First-principles data

| Crystal | Symmetry | System | Method | Calculated band gap [eV] |
|---|---|---|---|---|
| TlInN2 | Cm | +1.5% shear strain between [001] and [010] | DFT-LDA | 0.00 |